Calculated properties

Formula	System	Functional	Remark	C_Q(¹⁷O) [MHz]
amorphous In-Ga-Zn oxide (In:Ga:Zn = 10:1:1)	O atom (bonded to 3 In and 1 Zn; 2.80 Å from the defect) at an O vacancy holding two H (charge +2; as one H on metal and a hydroxyl; the missing O was bonded to 3 In and 1 Ga; nearest metals Ga at 1.8 Å, In at 2.2 Å, In at 2.5 Å, In at 2.8 Å and In at 3.6 Å)	HSE06 on r2SCAN geometries	such values missed their lab check; a learned potential made the glass; includes a lasting rearrangement of the glass	3.87